Computed values

Q: What does LDA+SOC give for AgSeF₆ in Fm3̄m (lattice fixed to that of AgTeF₆)?
A: The density of electronic states g(E) within roughly 0.2 eV on either side of the Fermi level is 0.200 states/eV per atom.